According to r2SCAN+rVV10, the (110) Heusler TaNi2Al surface (film 6.3 angstroms in thickness) has a vacuum work function of 4.54 eV.
At the PBEsol level, an oxygen dopant on a nitrogen site (site 2 of 3) in trigonal Hf5TiC3N3 [#156] (substituted fraction x = 1/9) shows a DOS within ~0.4 eV of EF of 0.253 states/eV per atom.
At the PBEsol level, monoclinic SrLaAgSe3 [#11] shows a theoretical minimum direct band gap of 1.091 eV.
According to PBEsol, a neutral scandium-on-cobalt antisite defect in tetragonal Sc3CoZn2 [#123] (supercell of 24 atoms) (remark: doubtful) has a total spin moment ms of the cell of 0.000 μB.